Computed values

TASK on r²SCAN geometries predicts that P42/mnm SnO₂ containing 8.6×10²⁰ Mo atoms/cm³ in place of 3.12% of the Sn atoms (periodic dopants in charge state q = 0, undoped lattice parameters from r2SCAN, w/o SOC) (remark: not checked against measurements) has a net magnetisation per impurity atom of 2 μB, a magnetic moment of the molybdenum atom of 1.80 μB and a magnetic moment on the atoms neighboring Mo of -0.12 μB.